First-principles data

r2SCAN-D4//ωB97X-D3(BJ) predicts that the gas-phase dissociative electron attachment e⁻ + YCp → Y + Cp⁻ (remark: not checked against measurements; a ground state's spin is unsure; an atom's spin-orbit lowering may be too small) has a thermochemical threshold E$_{th}$(0 K) of 2.00 eV.
PBE0-D3(BJ)//ωB97X-D3(BJ) gives the gas-phase dissociative ionization e⁻ + AlMe2(CF3) → AlMe2⁺ + CF3 + 2 e⁻ (remark: not checked against measurements) a thermochemical threshold E$_{th}$(0 K) of 9.51 eV.
PBE0-D3(BJ)//ωB97X-D3(BJ) predicts that the gas-phase dissociative electron attachment e⁻ + AlMe2(tBu) → AlMe(tBu) + CH3⁻ (remark: not checked against measurements) has a thermochemical threshold E$_{th}$(0 K) of 3.43 eV.
PBE0-D3(BJ)//ωB97X-D3(BJ) gives the gas-phase dissociative electron attachment e⁻ + MoO2H2 → MoO2H + H⁻ (remark: not checked against measurements) a thermochemical threshold E$_{th}$(0 K) of 2.31 eV.
ωB97M-V//ωB97X-D3(BJ) gives the gas-phase dissociative ionization e⁻ + SeI → Se⁺ + I + 2 e⁻ (remark: not checked against measurements) a thermochemical threshold E$_{th}$(0 K) of 11.58 eV.
r2SCAN-D4//ωB97X-D3(BJ) gives the gas-phase ion-pair dissociation e⁻ + AlH$_{2}$(OSiH$_{3}$) → AlH(OSiH$_{3}$)⁺ + H⁻ + e⁻ (remark: not checked against measurements) a thermochemical threshold E$_{th}$(0 K) of 9.89 eV.
CCSD(T)//ωB97X-D3(BJ) predicts that the gas-phase ion-pair formation e⁻ + norbornadiene → C7H7⁺ (SMILES C1=CC2C=C[C]1C2) + H⁻ + e⁻ (parent molecule: bicyclo[2.2.1]hepta-2,5-diene) (remark: not checked against measurements) has a thermochemical threshold E$_{th}$(0 K) of 11.26 eV.
B2GP-PLYP-D3(BJ)//ωB97X-D3(BJ) gives the gas-phase electron-impact dissociative ionization RuF2(NH2) + e⁻ → NH2⁺ + RuF2 + 2e⁻ (remark: not checked against measurements; a ground state's spin is unsure) a thermochemical threshold E$_{th}$(0 K) of 13.18 eV.